Formula & Symmetry & Theory & Result \\
\hline
monoclinic PuRb2Se3 & C2/m & r2SCAN+rVV10 & n-type DOS effective mass 6.8 m_e; 300 K effective density of conduction-band states N_C 4.5e+20 cm⁻³; energy difference from the first conduction band to the next with the same spin 0.03 eV; separation between E_c↑ and E_c↓ 1.49 eV; hole effective mass m_h* 5.5 m_e; DOS effective mass m*_DOS (holes) 5.6 m_e \\
monoclinic Cu2O19Rb2Si8 & P2_1/m & r2SCAN meta-GGA & heat of formation -2.65 eV/atom \\